Simulation summary

crystal & space group & system & method & remark & ΔE$_f$ [eV/atom] \\
\hline
Ga7PAs2Sb4 & R3m & - & PET-OMAD-S (machine-learned potential) & - & -0.2 \\
RbKCuP & P2$_1$/m & - & DFT-r2SCAN & - & -0.4 \\
BaIrGa$_2$ & Cmcm & - & BEEF-vdW & doubtful: it includes the strain energy of another functional's geometry & -0.5 \\
AuSbAs & P213 & - & r2SCAN+SOC & - & 0.0 \\
SnCd$_3$Se$_4$ & I4/mmm & - & DFT-r2SCAN & - & -0.6 \\
NbCu3Al & Cmcm & - & optB88-vdW & doubtful: it includes the strain energy of another functional's geometry & -0.1 \\
IrPd5Si3 & I-4m2 & - & DFT-PBEsol & - & -0.7 \\
LaGe & P6$_3$/mmc & B4-type starting model & PET-MAD-S 1.6 (machine-learned potential) & - & -0.5 \\
PrNi$_3$Ge$_2$ & P6/mmm & - & DFT-PBE & - & -0.5 \\
ZnPo & F-43m & - & DFT-PBEsol & - & -0.2 \\
Ag$_8$Sn$_3$ & C2/m & - & DFT (LDA) & doubtful: it includes the strain energy of another functional's geometry & 0.0 \\
Hf$_2$S$_2$SeTe & Cm & - & DFT (LDA) & doubtful: it includes the strain energy of another functional's geometry & -1.4 \\